Simulation summary

Task: estimate the r2SCAN+rVV10//rev-vdW-DF2 result for the surface reaction MoO(NH2)(OH)(ads) → MoO(NH2)(ads) + OH(ads) on Mo/N-terminated β-Mo2N(001) (remark: the same calculation in rev-vdW-DF2 missed its lab check).
Answer: activation barrier relative to the adsorbed reactant 0.46 eV

Task: estimate the HSE06 on r2SCAN geometries result for an O atom (neighbours In at 2.08 Å (which has 4 O), In at 2.09 Å (4 O), In at 2.18 Å (6 O); 2.89 Å from the defect) at an O vacancy holding one H (charge 0; as H on metal; the missing O was bonded to 2 In and 1 Ga; nearest metals In at 2.0 Å, In at 2.1 Å, In at 3.4 Å, In at 3.5 Å and In at 3.7 Å) in amorphous indium gallium oxide with an atomic In:Ga ratio of 3:1 (remark: a learned potential made the glass; this form is never the stable one in HSE06).
Answer: site-projected s spin magnetisation (PAW sphere) 0.012 electrons and n_p↑ − n_p↓ within the atomic PAW sphere 0.132 electrons

Task: estimate the LAK on r2SCAN geometries result for an O atom (bonded to 2 In and 2 Ga; 3.01 Å from the defect) at an O vacancy (charge 0; the missing O was bonded to 1 In, 1 Ga and 2 Zn; nearest metals Zn at 1.7 Å, Zn at 1.7 Å, Ga at 1.7 Å, In at 2.4 Å and In at 3.4 Å) in InGaZnO4 (amorphous, quench rate = 270 K/ps) (remark: such values missed their lab check; a learned potential made the glass; includes a lasting rearrangement of the glass).
Answer: C_Q (e²qQ/h) of ¹⁷O 2.03 MHz

Task: estimate the rev-vdW-DF2//r2SCAN+rVV10 result for pyridine adsorbed on Si(100)-(2×1), with one H on each dimer atom (molecular adsorbate, areal density 0.85 nm⁻²) (remark: not checked against measurements).
Answer: electronic adsorption energy ΔE_ads, exothermic negative -0.28 eV

Q: What does r2SCAN+rVV10 give for a surface N atom (bonded to 5 Ti, and to Si of the adsorbate; 0.3 Å above the adsorbate-free surface's top heavy atom) beside intact adsorbed Si2Cl6 on bare TiN(100) surface (θ = 0.86 nm⁻²) (remark: partly dissociated, with a bond stretched by over 18%)?
A: The distance from N to its nearest bonded Ti neighbour is 2.22 Å, the longest N–Ti bond length is 2.40 Å and the N–Si bond length to the adsorbate is 1.84 Å.

Task: estimate the DD-PBE0 on HSE06 geometries result for a H_i-C_N pair in sinoite (disilicon dinitride oxide) (charge -1, spin 1/2, about C1 symmetry, nucleus: C with 1 H at 1.76 Å and 3 Si at 1.77 to 1.78 Å, part of the defect, 1.76 Å from the atom with the most spin) (remark: this charge is never the stable one).
Answer: ¹³C Fermi contact term a 60.4 MHz, dipolar part of the ¹³C hyperfine interaction, (A∥ − A_iso)/2 33.0 MHz and Voronoi spin population of the atom 0.360 electrons

Q: What does r2SCAN+rVV10 give for O-deficient orthorhombic Pca2_1 Hf0.25Zr0.75O2 with uncompensated vacancies on 1.56% of the O sites (stress-free, single Zr24Hf8O63 special quasirandom structure, collective polarization reversal through the nonpolar tetragonal intermediate)?
A: The transition-state cell volume normalised by the number of cation sites is 33.72 Å^3 and the calculated band gap E_g (at the transition state) is 1.64 eV.

Task: estimate the r2SCAN ΔSCF result for a Ga atom (with a share of the trapped electrons; neighbours O at 1.90 and 1.95 Å; H at 1.68 Å; nearest metal Ga at 2.47 Å; 1.2 Å from the defect) at an O vacancy holding one H (charge -1; as H on metal; the missing O was bonded to 4 Ga; nearest metals Ga at 1.2 Å, Ga at 1.5 Å, Ga at 3.2 Å, Ga at 3.4 Å and Ga at 3.4 Å) in non-crystalline Ga2O3 (remark: not checked against measurements; a learned potential made the glass; metals trap two of the electrons, and in HSE06 such forms are almost never as stable as charge +1; without the cell's charged background, about 0.2 eV higher per unit of positive charge).
Answer: gallium 2p core-level binding energy minus its mean value in the film without defects -0.02 eV

Q: What does transition-state theory on rev-vdW-DF2//r2SCAN+rVV10 give for the reaction Hf(OiPr)4 → Hf(OiPr)3* + OiPr* (Hf(OiPr)4 = tetraisopropoxohafnium) on bare W(110) (1.48 nm² cell, gas at 10 Pa) (remark: this method missed its lab check on sticking probabilities; a lower path may exist; the product can fall back, so it assumes a further step that takes 1 s)?
A: The log10 of the site-normalized net reaction rate in s⁻¹ at 150 °C, with competing channels neglected is -2.0, the log10 of the site-normalized net reaction rate in s⁻¹ at 250 °C, with competing channels neglected is -1.6, the log10 of the site-normalized net reaction rate in s⁻¹ at 350 °C, with competing channels neglected is -1.3 and the log10 of the site-normalized net reaction rate in s⁻¹ at 450 °C, with competing channels neglected is -1.0.

Q: What does r2SCAN-D4//ωB97X-D3(BJ) give for the gas-phase dissociation AlMe2(SH) → AlMe(SH) + CH3 (remark: not checked against measurements)?
A: The BDE at 0 K is 3.23 eV.

Q: What does r2SCAN meta-GGA give for an O atom (bonded to 2 In and 2 Ga; to 2 In and 1 Ga without the defect; 2.62 Å from the defect) at an O vacancy holding one H (charge -1; as H on metal; the missing O was bonded to 2 In and 1 Ga; nearest metals Ga at 1.6 Å, In at 1.9 Å, In at 2.3 Å, In at 3.2 Å and Zn at 3.3 Å) in amorphous oxide with a metal composition of In:Ga:Zn = 1:2:1 (remark: not checked against measurements; a learned potential made the glass; metals trap two of the electrons, and in HSE06 such forms are almost never as stable as charge +1; without the cell's charged background, about 0.2 eV higher per unit of positive charge; with the core hole its sign may differ)?
A: The initial-state contribution to the O 1s binding energy shift from the average over O atoms in the defect-free film is -0.19 eV and the ΔE_B(O 1s, initial state) with respect to the same site in the defect-free cell is 0.18 eV.

Task: estimate the TASK on r2SCAN+rVV10 geometries result for a shorted capacitor of tetragonal (P4mm) PbZr0.5Ti0.5O3 (001) between Pt(001) electrodes (17 cation planes thick, ending in (Zr,Ti)O2, ordered alloy, fcc Pt strained to fit the film, abrupt single-domain model) (remark: not checked against measurements).
Answer: electric field in the film perpendicular to the interfaces (positive in the polarisation direction) -1.5 MV/cm